Simulation summary

HSE12s run on Y5AgSe8 (space group #82), +1.12% [001]/[100] shear strain finished: calculated band gap E_g = 2.35 eV